DFT results

Mn5SiB2 (I4/mcm)
functional: r²SCAN
average Mn vibrational frequency ω$_{av}$: 246 cm-1
average Si vibrational frequency ω$_{av}$: 367 cm-1
average B vibrational frequency ω$_{av}$: 538 cm-1

Sr$_3$Si$_2$B$_6$O$_{16}$ (#2)
functional: r²SCAN
average Sr vibrational frequency ω$_{av}$: 130 cm-1
average Si vibrational frequency ω$_{av}$: 605 cm-1
average B vibrational frequency ω$_{av}$: 863 cm-1
average O vibrational frequency ω$_{av}$: 552 cm-1

BaZnO2 (Cmcm)
functional: r²SCAN
average Ba vibrational frequency ω$_{av}$: 106 cm-1
average Zn vibrational frequency ω$_{av}$: 191 cm-1
average O vibrational frequency ω$_{av}$: 342 cm-1

Sr3SmRhO6 (R-3c)
functional: r²SCAN
average Sr vibrational frequency ω$_{av}$: 143 cm-1
average Sm vibrational frequency ω$_{av}$: 158 cm-1
average Rh vibrational frequency ω$_{av}$: 246 cm-1
average O vibrational frequency ω$_{av}$: 380 cm-1

RhSF (#156)
functional: r²SCAN+rVV10
average Rh vibrational frequency ω$_{av}$: 205 cm-1
average S vibrational frequency ω$_{av}$: 352 cm-1
average F vibrational frequency ω$_{av}$: 265 cm-1

MnMoO$_3$(SeO$_3$)·H$_2$O (#2)
functional: r²SCAN+U
average Mn vibrational frequency ω$_{av}$: 174 cm-1
average Mo vibrational frequency ω$_{av}$: 277 cm-1
average H vibrational frequency ω$_{av}$: 1657 cm-1
average Se vibrational frequency ω$_{av}$: 252 cm-1
average O vibrational frequency ω$_{av}$: 429 cm-1

Ba$_2$Zn$_2$Sb$_2$O (#194)
functional: r²SCAN+rVV10
average Ba vibrational frequency ω$_{av}$: 93 cm-1
average Zn vibrational frequency ω$_{av}$: 142 cm-1
average Sb vibrational frequency ω$_{av}$: 111 cm-1
average O vibrational frequency ω$_{av}$: 326 cm-1

CrBO3 (R-3c)
functional: r²SCAN+U
average Cr vibrational frequency ω$_{av}$: 319 cm-1
average B vibrational frequency ω$_{av}$: 898 cm-1
average O vibrational frequency ω$_{av}$: 558 cm-1

CaY3Mn4O12 (Pm)
functional: r²SCAN+U
average Ca vibrational frequency ω$_{av}$: 219 cm-1
average Y vibrational frequency ω$_{av}$: 178 cm-1
average Mn vibrational frequency ω$_{av}$: 300 cm-1
average O vibrational frequency ω$_{av}$: 388 cm-1

MnCrSnO$_6$ (#102)
functional: r²SCAN+U
average Mn vibrational frequency ω$_{av}$: 326 cm-1
average Cr vibrational frequency ω$_{av}$: 323 cm-1
average Sn vibrational frequency ω$_{av}$: 208 cm-1
average O vibrational frequency ω$_{av}$: 473 cm-1

CsCeCuS$_3$ (#63)
functional: r²SCAN+rVV10
average Cs vibrational frequency ω$_{av}$: 62 cm-1
average Ce vibrational frequency ω$_{av}$: 133 cm-1
average Cu vibrational frequency ω$_{av}$: 124 cm-1
average S vibrational frequency ω$_{av}$: 227 cm-1

ReAlGe (#107)
functional: r²SCAN
average Re vibrational frequency ω$_{av}$: 156 cm-1
average Al vibrational frequency ω$_{av}$: 321 cm-1
average Ge vibrational frequency ω$_{av}$: 204 cm-1